1. clean (110) facet of Mo, MoCl5 adsorbed on a full inhibitor layer of diethyl sulfide (bound by Et2S → C2H5S* + C2H5*; 2.6 per nm²), A = 1.54 nm² per cell: r²SCAN+rVV10 (remark: the inhibitors move aside, over an unknown barrier) nearest-neighbor distance from the molecule's Cl to surface Mo 2.49 Å, interatomic distance of the closest molecule–surface molybdenum–molybdenum pair 2.60 Å, height of the precursor Mo atom above the topmost heavy atom of the undisturbed layer -2.2 Å, Bader charge of the adsorbate -2.00 e